DFT results

Within rev-vdW-DF2, the reaction Ru(hfac)2(CO)2* → Ru(hfac)2(CO)* + CO* on Ru(0001) precovered with 5.0 H per nm² (1.59 nm² cell, hfac: hexafluoroacetylacetonate) (remark: the search may have missed a lower arrangement of the layer) is found to have a d_TS(Ru-C), breaking bond of 2.52 angstrom, a transition-state imaginary-mode wavenumber with immobile slab atoms, sign dropped of 82 cm⁻¹, a net QTAIM charge on the adsorbate in the transition state of -1.52 e and a ZPE(TS) − ZPE(reactant state) of 0.02 eV. the ligand-loss step Ru(cyclo[CH2CHCHCHCHCH])(ad) → cyclo[CH2CHCHCHCHCH](ad) + Ru(ad) on the Al/Ru-terminated (110) facet of RuAl was studied in rev-vdW-DF2 (remark: DFT didn't follow the whole path; further bonds break past the saddle), where its d_TS(Ru-C), breaking bond equals 2.59 angstrom, its transition-state imaginary-mode wavenumber with immobile slab atoms, sign dropped equals 76 cm⁻¹, its net QTAIM charge on the adsorbate in the transition state equals -1.14 e and its ZPE(TS) − ZPE(reactant state) equals -0.12 eV.